Calculated properties

## adsorbate-free AlN(11$\bar{2}$0), reaction GeH4(g) → GeH3* + H* (dissociative adsorption; GeH3 goes to the N atom and H to the Al atom) at two bonded surface atoms (bare Al and bare N), 1.07 nm² cell
r2SCAN+rVV10 results
d(Ge–N) of the new bond in the product: 1.84 Å
d(H–Al) of the new bond in the product: 1.59 Å